Computed values

[PBEsol (partly with r2SCAN force constants) + T-matrix and Boltzmann transport] ZnTe [F-43m], P on Zn's site, charge +1, no free-carrier scattering, 1e20 defects/cm³ (remark: the same calculation in r2SCAN missed its lab check on dopants that give free carriers; the defect's scattering is probably a little low; from a small supercell, whose images affect the defect strongly): average inverse relaxation time for phonon-defect scattering at 0.5 THz = 1.3 ns⁻¹, average inverse relaxation time for phonon-defect scattering at 1 THz = 90 ns⁻¹, average inverse relaxation time for phonon-defect scattering at 1.5 THz = 51 ns⁻¹, average inverse relaxation time for phonon-defect scattering at 2 THz = 36 ns⁻¹
[r2SCAN + T-matrix and Boltzmann transport] rhombohedral ZnInGaO4 [R3m], Fe_Zn, ordered model, charge +2, 4 unpaired electrons, no free-carrier scattering, 1e20 defects/cm³ (remark: this method missed its lab check on dopants that give free carriers; the defect's scattering is probably a little low; leaves out scattering by the defect's spin or reorientation; the real, disordered material conducts heat much less well): average inverse relaxation time for phonon-defect scattering at 0.5 THz = 0.022 ns⁻¹, average inverse relaxation time for phonon-defect scattering at 1.5 THz = 2.8 ns⁻¹, average inverse relaxation time for phonon-defect scattering at 2 THz = 30 ns⁻¹